Calculated properties

K1 Mg1 Si1 Te4 Tl1 (space group I222, orthorhombic), magnesium-site silver (Ag_Mg), site fraction 1/4 by mBEEF -> cell spin magnetic moment 0.999 μ_B, maximum atom-resolved spin moment 0.108 μ_B
As1 Ga6 N2 P3 (space group P3m1, trigonal), arsenic-site selenium (Se_As), site fraction 1/4 by BEEF-vdW (remark: doubtful: the moment doesn't fit the electron count, so bands are partly filled on this k-mesh) -> cell spin magnetic moment 0.555 μ_B, maximum atom-resolved spin moment 0.038 μ_B
Cr1 N5 Ti2 Zr2 (space group I4mm, tetragonal), neutral titanium-site vacancy (V_Ti) (site 1 of 2), cell size N_atoms = 50 by DFT-r2SCAN (remark: not the ground state; doubtful) -> cell spin magnetic moment 13.11 μ_B
Al2 Ca1 O4 (space group P2₁/m, monoclinic), oxygen-site bromine (Br_O) (site 3 of 4), site fraction 1/16 by OFR2 -> cell spin magnetic moment 1 μ_B, maximum atom-resolved spin moment 0.111 μ_B